Computed values

Calculations on intermetallic Co6IrPd (Fm-3m) with DFT-PBE yield an enthalpy of formation of 0.05 eV/atom.
With DFT-r2SCAN, we obtain for intermetallic HoNiIn (P-62m) an enthalpy of formation of -0.57 eV/atom.
With DFT-r2SCAN, we obtain for intermetallic FeRh4Al3 (I4/mmm) an enthalpy of formation of -0.94 eV/atom.
With r2SCAN+rVV10, we obtain for the niobium tungsten sulfide NbW3S8 (Pmm2) an enthalpy of formation of -0.98 eV/atom.